Calculated properties

1. Ba2Ti5O9 (P4/mmm), neutral H interstitial, 32-atom cell, from the pure elements: r2SCAN meta-GGA E_form -0.8 eV
2. Ir2AlGaO8 (Imm2): HSE06 hybrid DFT atomic volume 10 Å³ per atom
3. Rh, (0001) film, about 13 Å thick, with Pd for the outermost Rh: r2SCAN meta-GGA calculated energy gap 0.0 eV
4. Rh2CoAl3 intermetallic (No. 123), (101)-oriented surface, film thickness 11.1 Å: vdW-DF2 (remark: doubtful: it includes the strain energy of another functional's geometry) surface energy 1.9 J m⁻²
5. cesium uranate (Cs2UO4) (No. 139), (100)-oriented surface, film thickness 4.4 Å: HSEsol electron affinity (EA) 0.8 eV
6. MgNi4As2 (magnesium nickel arsenide) (No. 136), (001)-oriented surface, film thickness 5.5 Å: HSE06 hybrid DFT work function Φ 4.5 eV
7. In3Al2P3As2 (Imm2), neutral In-on-As antisite (next to 4 In), 30-atom cell: HSE06 hybrid DFT calculated largest eigenvalue gap in the neighborhood of the Fermi level 0.478 eV, calculated ε(lowest unoccupied) − ε(highest occupied) 0.000 eV
8. Ti4CuTe8 (titanium copper telluride) (No. 216): r2SCAN meta-GGA formation energy per atom -0.7 eV atom⁻¹